compound & symmetry & case & method & remark & result \\
\hline
ScTiCu$_4$In$_2$ & P4/mmm & point defect Vac$_{In}^{0}$ (site 1 of 2), 32-atom host supercell, chemical potentials taken from the elemental phases & MS-B86bl & doubtful: it includes the strain energy of another functional's geometry & formation energy 2.23 eV \\
ScZrN$_2$ & P4/mmm & point defect W$_{Sc}$, 25% W doping & optB86b-vdW & - & DOS near E$_F$ (about ±0.4 eV) 0.307 states/eV per atom \\
Y$_2$C electride & - & point defect O$_{i}^{0}$, 36 atoms/cell & DFT-LDA & - & DOS near E$_F$ (about ±0.4 eV) 0.781 states/eV per atom \\
RbKZn$_2$P$_2$(11-20) slab & P-3m1 & 4.0 Å thick & DFT-LDA & doubtful: it includes the strain energy of another functional's geometry & specific surface energy 0.66 J/m^2 \\